First-principles data

We ran DFT-PBEsol on Cs2PbZn2S4 (space group C2/m, No. 12) and found that its enthalpy of formation is -0.92 eV per atom.
We ran r2SCAN+rVV10 on Ba3Y4O9 (space group R-3, No. 148) and found that its directionally averaged hole effective mass (harmonic mean) is 1.278 m₀.
We ran DFT-r2SCAN on CaLaPdZn2 (space group Imm2, No. 44) (+1.2% biaxial strain in the (100) plane) and found that its D(E) averaged from about 0.2 eV below to about 0.2 eV above EF is 0.662 states/eV per atom, its E_strain is 2.065 meV/atom and its mean in-plane normal stress in the tension-positive convention is 1.151 GPa.
We ran DFT (LDA) on NbCoSi (space group F-43m, No. 216) (+4.5% uniaxial strain along [111]) and found that its E_strain is 24.61 meV/atom and its uniaxial stress (tension positive) is 12.18 GPa.
We ran DFT-r2SCAN on InB3Sb2As2 (space group R3m, No. 160) and found that its cell volume per atom is 19.3 Å³ per atom.
We ran SevenNet-l3i5 (machine-learned potential) on Sc2Fe3Ir (space group R-3m, No. 166) and found that its second-order elastic constant C44 is 51.88 GPa, its VRH Poisson's ratio is 0.318, its vL (polycrystal) is 4.958 km/s, its isotropic aggregate VS is 2.561 km/s and its Debye temperature ΘD from the average sound velocity is 348.2 K.
When MgPdCuGe (space group F-43m, No. 216) is calculated with MACE-MPA-0 (machine-learned potential), the minimum optical phonon frequency ω_min at the Γ point (imaginary modes negative) is 80.84 cm-1.
When Ta2Al (space group I4/mmm, No. 139) is calculated with OFR2, the calculated energy band gap is 0.00 eV. When Ta2Al (P42/mnm) is measured, the band gap is 0 eV (metallic, no gap).
We ran N12 on BaGa2Te4 (space group P4/nbm, No. 125) and found that its calculated energy band gap is 0.59 eV.
We ran DFT-PBEsol on CsRb3H4Po4 (space group Imm2) (remark: without LO-TO splitting) and found that its highest-frequency Γ mode without LO–TO splitting is 3966 cm-1.
When Na3AuO (space group Pm-3m) (+3% biaxial strain in the (001) plane) is calculated with DFT-HSE06, the calculated energy band gap is 1.75 eV.
We ran DFT-PBEsol on Li2CdSnTe4 (space group I-4) and found that its second-order elastic constant C33 is 36.43 GPa, its second-order elastic constant C44 is 13.57 GPa, its ω_max(Γ) of the simulation cell is 329.2 cm-1, its VRH Poisson's ratio is 0.335, its vL (polycrystal) is 2.800 km/s and its isotropic aggregate VS is 1.394 km/s.
When zinc sulfide (space group P3m1, No. 156) (-1.5% biaxial strain in the (10-10) plane) is calculated with DFT-HSE06, the minimum optical phonon frequency ω_min at the Γ point (imaginary modes negative) is 32.83 cm-1.
When Sb2S2Se (space group R-3m, No. 166) (-1.5% biaxial strain in the (0001) plane) is calculated with r2SCAN+D3(BJ), the mean in-plane normal stress in the tension-positive convention is -1.681 GPa.
We ran AM05 on Na4HF3 (space group Pm-3m, No. 221) (remark: without LO-TO splitting) and found that its highest-frequency Γ mode without LO–TO splitting is 768 cm-1.
When Rh2In2Sn (space group P-3m1, No. 164) (-3% biaxial strain in the (0001) plane) is calculated with DFT-HSE06, the minimum optical phonon frequency ω_min at the Γ point (imaginary modes negative) is 128.0 cm-1.